| compound | case | theory | remark | final-state contribution to the Si 2p core-level shift relative to the same atom without the defect [eV] |
|---|---|---|---|---|
| SiO2/Si0.75Ge0.25(001) stack with the Si0.75Ge0.25 coherently strained to silicon | Si atom (bonded to 3 Si at 2.34 to 2.44 Å; 2.1 Å from the defect's centre; 4.9 Å into the Si0.75Ge0.25 from the interface) at a Ge vacancy (charge -2; 6.3 Å into the Si0.75Ge0.25 from the interface) in a stack | PBEsol ΔSCF on HSE06 geometries | atoms' shifts narrowly missed their lab check; one small model of the interface; the alloy is an ordered stand-in; the frozen core made Si's shifts 12% too large in test molecules | -0.23 |
| pseudomorphic Si0.75Ge0.25 on Si(001) | Si atom (bonded to 3 Si at 2.35 to 2.50 Å; 2.0 Å from the defect's centre; 7.6 Å into the Si0.75Ge0.25 from the other interface) at a Si vacancy (charge -1; spin moment 1 μB; 7.6 Å into the Si0.75Ge0.25 from the interface) in a stack | PBEsol ΔSCF on HSE06 geometries | atoms' shifts narrowly missed their lab check; one small model of the interface; includes a move of the unpaired electrons, which photoemission may not show; the frozen core made Si's shifts 12% too large in test molecules | -0.46 |